crystal; symmetry; system; method; remark; volume per atom [Å³/atom]
monoclinic Al₅Ti₂; C2/m; -; HISS; -; 15.8
monoclinic Au₂CuFrSe₂; C2/m; under uniaxial strain of +1% in the [010] direction; DFT-PBEsol; -; 30.7
trigonal CoO₂Se₂Sr₂Zn; P3m1; under uniaxial strain of -1% in the [11-20] direction; DFT-HSE06; not the ground state; 20.6
trigonal ordered Ba₀.₅Ca₀.₅AgAs; P-3m1; +2% isotropic strain within the (11-20) plane; DFT-HSE06; -; 25.7